DFT results

## the reaction Ru(dmbd)* + O* → Ru(CH3C(CH2)C(CH2)CH2)* + OH* on Ru(10-15), dmbd: 2,3-dimethylbutadiene
RPBE//rev-vdW-DF2 results
activation barrier with respect to the separately adsorbed reactants: 1.62 eV